DFT results

When a neutral In-on-Hg antisite defect (11-fold site) in Ba3Hg10In (space group C2/m) (pure-element reservoirs, 28-atom supercell) is calculated with PET-OMat-S (machine-learned potential), the formation energy E_f is -0.1 eV.

We ran PET-OMAD-S (machine-learned potential) on a neutral Ti-on-Ge antisite in Ti3Ge (space group Pm-3n) (32-atom cell, Ge-rich) and found that its formation energy E_f is 2.8 eV.

We ran PET-OMat-S (machine-learned potential) on a neutral missing Sb atom (site 2 of 2) in Ga6P3AsSb2 (space group P3m1) (pure-element reservoirs, 36-atom supercell) and found that its formation energy E_f is 1.5 eV.

When a neutral missing Ta atom in VTaO4 (space group I41md) (pure-element reservoirs, 36-atom supercell) is calculated with HSE06 (remark: doubtful: it includes the strain energy of another functional's geometry), the formation energy E_f is 8.9 eV.